Simulation summary

Calculations on Ta solute atom in the [001]-tilt Σ5 (210) symmetric grain boundary of bcc W (solute replacing W at the GB plane, 0.90 nm² of boundary per solute atom) with r2SCAN (remark: this method missed its lab check) yield an E_seg relative to a substitutional site in bulk W (negative if bound) of 0.14 eV.